First-principles data

r2SCAN+rVV10 predicts that AgCa2Sb [Fm-3m, cubic] has a net magnetization of 0.0 μB/atom.

DFT-r2SCAN predicts that NaSi2As3 [P42/nmc] has a net magnetization of 0.0 μB/atom.

DFT-r2SCAN gives Hf2Fe2Ba4O11 [P4/mmm, tetragonal] a net magnetization of 0.0 μB/atom.

r2SCAN+rVV10 gives TlAsO3 [R-3, rhombohedral] a net magnetization of 0.0 μB/atom.

r2SCAN+rVV10 predicts that In4MgON4 [Pmn21, orthorhombic] has a net magnetization of 0.0 μB/atom.

DFT-r2SCAN predicts that CoHo2Ge6 [Cmce, orthorhombic] (remark: 4f moments left out) has a net magnetization of 0.0 μB/atom.

DFT-r2SCAN gives CuLi2I3 [Cmc21, orthorhombic] a net magnetization of 0.0 μB/atom.

DFT-r2SCAN predicts that Ca23PbW7PoO48 [P-1] has a net magnetization of 0.0 μB/atom.